Computed values

crystal & symmetry & system & theory & atomic volume [A^3/atom] \\
\hline
cubic LiCu₃TiTe₄ (lithium copper titanium telluride) & P4̄3m, #215 & +4.5% biaxial strain in the (111) plane & rev-vdW-DF2 & 25.9 \\
Co2Pd3Pt3 & Fmmm & - & PET-OMat-S (machine-learned potential) & 14.5 \\